Calculated properties

With r²SCAN ΔSCF on r²SCAN+rVV10 geometries, we obtain for a C atom (in C7H15N2, which has no bond to the surface; bonded to H and 2 C) of reacted N,N'-dimethyl-2,4-pentanediimine (enamine) (turned into C7H15N2 (with H from the slab, with no bond to the surface)) on α-cristobalite SiO2(101) with 4.9 single silanols per nm² (coverage 0.61 per nm²) (remark: not checked against measurements; other products may be lower) a core-level C 1s binding-energy shift (relative to C bonded to H and 2 C in gaseous Hnacnac) of 1.19 eV, an initial-state part of the C 1s shift (relative to C bonded to H and 2 C in gaseous Hnacnac) of 1.79 eV and a final-state (screening) part of the C 1s shift (relative to C bonded to H and 2 C in gaseous Hnacnac) of -0.60 eV.